First-principles data

[TASK] missing O atom with S added, near the boundary of amorphous Al2O3 on amorphous InGa3Zn2O8, 0.7 Å deep in a-Al2O3, measured from interface 1 (remark: one site in one model; the glass itself may hold the carrier; includes a wider rearrangement of the stack; an unsure charge correction; its depth differs with its charge; the same calculation in HSE06 missed its lab check): (+3/+2) charge transition level above the VBM of amorphous InGa3Zn2O8 = 0.19 eV
[HISS] missing gallium atom with 2 added H near the interface of amorphous HfO2 on amorphous InGa3Zn2O8, 3.0 Å deep in a-InGa3Zn2O8, measured from interface 1 (remark: one site in one model; the passivant doesn't stay bonded at the defect; includes a wider rearrangement of the stack; an unsure charge correction; the same calculation in HSE06 missed its lab check): (+2/-1) charge transition level above the VBM of amorphous InGa3Zn2O8 = 2.32 eV